First-principles data

r2SCAN molecular dynamics predicts that the recoil ejection of H from the surface of initially clean Si(100)-p(2×2) (asymmetric dimers) with 1.7 HCl/nm² added (T = 0 K, cell area A = 1.18 nm², E<sub>recoil</sub> = 3.706 eV, outward and ⊥ surface, H bound to 1 surface Si, height −0.51 Å relative to the topmost atom, single trajectory) has an E<sub>⊥</sub>(H) at t = 2.14 fs of 2.60 eV, an E<sub>⊥</sub>(H) at t = 4.94 fs of 1.17 eV, an E<sub>⊥</sub>(H) at t = 9.17 fs of 0.51 eV and an E<sub>⊥</sub>(H) at t = 15.19 fs of 0.25 eV.